r2SCAN gives a regular C-C bond with added Cl near the SiO₂/4H-SiC interface (polar faces, model 4) (1.1 Å deep in 4H-SiC, interface 1, Si-face (0001) 4H-SiC/SiO₂) (remark: one site in one model; the passivant doesn't stay bonded at the defect; the defect moves or rebonds away from this site; its depth differs with its charge; the same calculation in HSE06 missed its lab check) a (+1/-1) charge transition level above the VBM of 4H-SiC of 0.92 eV.